Computed values

With HSE (33% exact exchange) defect and phase energies in mass action, we obtain for ZnTe, doped with 10^19 cm⁻³ Li, grown at 900 °C with anion share 1 a supersaturation of -0.332 eV.
Calculations on magnesium-doped CuScO2 with a dopant concentration of 10^19.5 cm⁻³, grown at 1100 °C with anion and copper shares of 0.7 and 0.5 respectively with HSE06 defect energies in mass-action equilibrium yield a supersaturation of -0.266 eV.
With HSE (33% exact exchange) defect energies with mass action, we obtain for CuInSe2 with 30% CuGaSe2, doped with 10^17 cm⁻³ Zn, grown at 600 °C with anion share 1 and copper share 1 a supersaturation of -0.710 eV.
With VASP (PBEsol with hybrid band edges), we obtain for nitrogen-doped Cu2O with a dopant concentration of 10^17.5 cm⁻³, grown at 1100 °C and anion share 1 a supersaturation of 0.419 eV.
With HSE (33% exact exchange) defect energies in mass action, we obtain for 10% CdTe-alloyed ZnTe:Li (N_Li = 10^19.3 cm⁻³, T_growth = 1000 °C, anion share = 0.9) a supersaturation of -0.272 eV.
With HSE (33% exact exchange) defect and phase energies in mass action, we obtain for 550 °C-annealed InP with an AlP content of 15% and magnesium doping of 10^18.3 cm⁻³ (growth conditions: 720 °C, anion share 0.75, 10^−1 bar hydrogen) a supersaturation of 0.108 eV.
Calculations on phosphorus-doped ZnTe with a dopant concentration of 10^18.85 cm⁻³, grown at 1000 °C and anion share 0.7 with HSE (33% exact exchange) defect and phase energies in mass action yield a supersaturation of -0.0825 eV.
With HSE (33% exact exchange) defect and phase energies in mass action, we obtain for lithium-doped ZnSe with a dopant concentration of 10^17.33 cm⁻³, grown at 1000 °C and anion share 0.98 a supersaturation of -0.921 eV.
Calculations on zinc-doped CuGaS2 with a dopant concentration of 10^20 cm⁻³, grown at 950 °C with anion and copper shares of 1 and 1 respectively with HSE (33% exact exchange) defect energies with mass action yield a supersaturation of -0.159 eV.
With HSE (33% exact exchange) defect and phase energies in mass action, we obtain for 550 °C-annealed GaP with an AlP content of 20% and beryllium doping of 10^17.72 cm⁻³ (growth conditions: 1000 °C, anion share 0.45, 10^−1 bar hydrogen) a supersaturation of -0.778 eV.
Calculations on as-grown Ge:Ga (Ga concentration 10^20.25 cm⁻³, growth at 800 °C) with VASP (PBEsol) yield a supersaturation of -0.528 eV.
With HSE (33% exact exchange) defect and phase energies in mass action, we obtain for GaAs with 5% GaP, doped with 10^16.87 cm⁻³ Be, grown at 720 °C with anion share 0.4 a supersaturation of -1.04 eV.